rhombohedral SrHgO2 (R-3m, #166) was studied in PBEsol, where its calculated band gap equals 2.45 eV.
tetragonal HfZrCSi (110) (P4/mmm, #123) (12.5 Å slab) was studied in HSE06, where its calculated band gap equals 0.00 eV.
tetragonal KTlCl4 (001) (I41/a, #88) (11.3 Å slab) was studied in HSE06, where its calculated band gap equals 4.06 eV.
Within PBEsol+DMFT, trigonal Ir2Rh (0001) (P-3m1, #164) (6.6 Å slab) is found to have a calculated band gap of 0.00 eV.
Within r2SCAN+D3(BJ), a 2D sheet of orthorhombic TaMoS4 (Pmma, #51) (3-layer stack) is found to have a calculated band gap of 0.00 eV.
Within HSE06, hexagonal Hf3Cu4SiGe (P-6, #174) is found to have a calculated band gap of 0.00 eV.
Within HSEsol, cubic MgInBi (110) (F-43m, #216) (9.9 Å slab) is found to have a calculated band gap of 0.00 eV.
VOF3 (P21/c) was studied in HSE06+D3(BJ), where its calculated band gap equals 5.43 eV.